Simulation summary

compound & case & theory & remark & result \\
\hline
a 3-atom Ir cluster on α-cristobalite SiO2(101) with 4.9 F per nm² & lowest flat-lying form & r2SCAN+rVV10 & - & shortest Ir-Ir bond length in the cluster 2.20 Å; shortest distance to a surface F atom 2.80 Å; net atomic charge summed over the cluster, Bader method 0.09 e; Hirshfeld net spin population N↑ − N↓ of the cluster 1.0 μB; cluster–support adhesion energy, E_adh (gas-phase cluster fixed in the adsorbed geometry as reference, positive for binding) 0.69 eV \\
a 6-atom Ir cluster on bare rutile TiO2(110) & lowest flat-lying form & r2SCAN+rVV10 & the program warned about an electronic state; depends on the slab's thickness & shortest Ir-Ir bond length in the cluster 2.29 Å; shortest distance to a surface O atom 2.14 Å; net atomic charge summed over the cluster, Bader method 0.80 e; Hirshfeld net spin population N↑ − N↓ of the cluster 1.8 μB; cluster–support adhesion energy, E_adh (gas-phase cluster fixed in the adsorbed geometry as reference, positive for binding) 7.40 eV \\